DFT results

r2SCAN run on hexagonal Ti₅Co (space group #194) finished: real part of the dielectric function at 633 nm = -2.6, imaginary part of the dielectric function at 633 nm = 21
r2SCAN run on orthorhombic CuAuIn₂ (space group #38) finished: real part of the dielectric function at 633 nm = -20, imaginary part of the dielectric function at 633 nm = 21
r2SCAN run on monoclinic Pt₃CuB (space group #12) finished: real part of the dielectric function at 633 nm = -8.6, imaginary part of the dielectric function at 633 nm = 16
r2SCAN run on tetragonal Ag₁₂Zn₃In (space group #123) finished: real part of the dielectric function at 633 nm = -18, imaginary part of the dielectric function at 633 nm = 7.4
r2SCAN run on Sc2Pd (space group P-62m) finished: real part of the dielectric function at 633 nm = 0.00, imaginary part of the dielectric function at 633 nm = 11
r2SCAN run on orthorhombic Mg₂ZnIn (space group #47) finished: real part of the dielectric function at 633 nm = -20, imaginary part of the dielectric function at 633 nm = 27
r2SCAN run on orthorhombic Au₂GaAl₆ (space group #71) finished: real part of the dielectric function at 633 nm = 13, imaginary part of the dielectric function at 633 nm = 9.7
r2SCAN run on CrCo2Os (space group Cmcm) finished: real part of the dielectric function at 633 nm = 4.7, imaginary part of the dielectric function at 633 nm = 55
r²SCAN+rVV10 run on orthorhombic Ba₂TaAs₃ (space group #63) finished: real part of the dielectric function at 633 nm = 11, imaginary part of the dielectric function at 633 nm = 9.0
r2SCAN run on cubic ScZrFeRu (space group #216) finished: real part of the dielectric function at 633 nm = 7.5, imaginary part of the dielectric function at 633 nm = 23
r2SCAN run on MoCrCo (space group Imma) finished: real part of the dielectric function at 633 nm = -2.8, imaginary part of the dielectric function at 633 nm = 39
r2SCAN run on orthorhombic Sr₂PtAg₂ (space group #63) finished: real part of the dielectric function at 633 nm = -3.7, imaginary part of the dielectric function at 633 nm = 9.3
r2SCAN run on hexagonal HfZrBiAs (space group #186) finished: real part of the dielectric function at 633 nm = 7.1, imaginary part of the dielectric function at 633 nm = 17
r2SCAN run on orthorhombic Ta₁₂Sn₃Sb (space group #47) finished: real part of the dielectric function at 633 nm = 4.6, imaginary part of the dielectric function at 633 nm = 27
r2SCAN run on Zr5O2 (space group C2/c) finished: real part of the dielectric function at 633 nm = 5.4, imaginary part of the dielectric function at 633 nm = 19
r2SCAN run on tetragonal TbGa₆ (space group #125) finished: real part of the dielectric function at 633 nm = -0.45, imaginary part of the dielectric function at 633 nm = 37